Ga$_{4}$P$_{3}$As in Pmm2, no. 25 | LDA | D$_{calc}$ 4.588 g/cm³ | average distance from each atom to its closest neighbor 2.346 Å | unit-cell parameter a 3.855 Å | b-axis lattice constant 7.711 Å | lattice parameter c 5.439 Å | mean distance d$_{avg}$ of the 4 nearest atoms from the Ga site 2.359 Å
Zr2Si6C5Ge3 in P3m1 | rev-vdW-DF2 | D$_{calc}$ 4.447 g/cm³ | average distance from each atom to its closest neighbor 2.057 Å | unit-cell parameter a 3.266 Å | lattice parameter c 25.43 Å | average distance from the Zr site to its first coordination shell 2.088 Å
Sn$_{2}$ZrGeO$_{8}$ in Pmm2, no. 25 | PBE | D$_{calc}$ 6.368 g/cm³ | b-axis lattice constant 3.661 Å | lattice parameter c 11.12 Å
InGaN2 in I-42d | PBE | D$_{calc}$ 6.410 g/cm³ | average distance from each atom to its closest neighbor 2.031 Å | unit-cell parameter a 4.820 Å | lattice parameter c 9.480 Å | shortest Ga–X distance (X any atom) 1.981 Å
Al$_{3}$B$_{3}$N$_{4}$As$_{2}$ in Amm2, no. 38 | PBE+D3(BJ) | D$_{calc}$ 3.251 g/cm³ | average distance from each atom to its closest neighbor 1.635 Å | unit-cell parameter a 6.349 Å | b-axis lattice constant 3.122 Å | lattice parameter c 16.45 Å | mean distance d$_{avg}$ of the 2 nearest atoms from the As site 1.931 Å
double perovskite Cs$_{2}$CuBiCl$_{6}$ in Fm$\bar{3}$m, no. 225 | PBEsol | D$_{calc}$ 4.480 g/cm³ | average distance from each atom to its closest neighbor 2.730 Å | unit-cell parameter a 10.37 Å | mean distance d$_{avg}$ of the 6 nearest atoms from the Bi site 2.718 Å
CdHg$_{2}$Se$_{3}$ in C2, no. 5 | PBEsol | D$_{calc}$ 8.187 g/cm³ | average distance from each atom to its closest neighbor 2.539 Å | unit-cell parameter a 7.255 Å | lattice parameter c 9.740 Å | conventional unit-cell parameter β 93.25 deg | average distance from the Se site to its first coordination shell 2.707 Å
Ga2PAs in Pmn21 | r2SCAN | D$_{calc}$ 4.748 g/cm³ | average distance from each atom to its closest neighbor 2.381 Å | unit-cell parameter a 3.932 Å | b-axis lattice constant 7.867 Å | lattice parameter c 5.548 Å | mean distance d$_{avg}$ of the 4 nearest atoms from the Ga site 2.407 Å